Calculated properties

Within GGA-PBEsol, Ta2RuSi2 (space group P4/mbm) is found to have a shear modulus (Hill average) of 132.4 GPa, a Young's modulus (Hill average) of 333.9 GPa, an elastic constant C11 of 418.9 GPa, an elastic constant C12 of 172.8 GPa, an elastic constant C13 of 146.4 GPa and an elastic constant C33 of 342.8 GPa.